Computed values

Lu-doped 180° (010) domain wall (Lu on the Hf site) in the polar orthorhombic Pca2_1 phase of Hf0.5Zr0.5O2, with the tetragonal pattern reversed and the polar layers in register, which is locally Pbca, cations ordered in planes that alternate along c, charge -1, defect at (0, 0, 0) of the non-polar parent's cell, one defect per 53 Å² of wall, wall moving with oxygen crossing the cation plane | LDA on r2SCAN+rVV10 geometries (remark: not checked against measurements; uncorrected for its images' field, which can attract the wall) | energy barrier for the domain wall to step through the defect in the easier direction: 0.834 eV | activation energy for the domain wall to step through the defect (harder direction): 0.865 eV | overall activation energy for the domain wall to cross the defect, easier direction: 0.836 eV | largest overall uphill energy for the domain wall to get past the defect, harder of the two directions: 0.865 eV